HSE06 on r2SCAN geometries run on a-InGaZnO4 cooled at a rate of 3 × 10¹² K/s, Ga atom (with a share of the trapped electrons; neighbours O at 1.86, 1.91 and 1.93 Å; nearest metal Zn at 2.54 Å; 1.45 Å from the defect) at an O vacancy (charge 0; the missing O was bonded to 1 In, 1 Ga and 2 Zn; nearest metals Ga at 1.5 Å, Zn at 1.5 Å, In at 2.2 Å, Zn at 2.5 Å and Zn at 3.6 Å) (remark: such values missed their lab check; a learned potential made the glass; the sign means little, as η is near 1) finished: quadrupole coupling C_Q of ⁷¹Ga = -22.2 MHz, field-gradient asymmetry η = 0.92
r2SCAN run on amorphous Ga2O3, Ga atom (bonded to 4 O at 1.80 to 1.89 Å) (the lower in coupling of 2 such), defect-free, quenched sample 3 (remark: such values missed their lab check; a learned potential made the glass) finished: quadrupole coupling C_Q of ⁷¹Ga = -18.9 MHz, field-gradient asymmetry η = 0.89
r2SCAN run on amorphous In-Ga-Zn-O (In:Ga:Zn = 1:3:2), Ga atom (bonded to 5 O at 1.83 to 2.34 Å), sample 4, generated by quenching, no defect introduced (remark: such values missed their lab check; a learned potential made the glass) finished: quadrupole coupling C_Q of ⁷¹Ga = 22.4 MHz, field-gradient asymmetry η = 0.33
HSE06 on r2SCAN geometries run on amorphous In-Ga-Zn-O (In:Ga:Zn = 10:1:1), Ga atom (bonded to 5 O; 3.99 Å from the defect) at an O vacancy holding one H (charge -1; as H on metal; the missing O was bonded to 3 In and 1 Zn; nearest metals In at 1.7 Å, In at 2.0 Å, In at 2.3 Å, In at 3.5 Å and In at 3.9 Å) (remark: such values missed their lab check; a learned potential made the glass; it may ionize in a larger cell; metals trap two of the electrons, and in HSE06 such forms are almost never as stable as charge +1) finished: quadrupole coupling C_Q of ⁷¹Ga = 16.8 MHz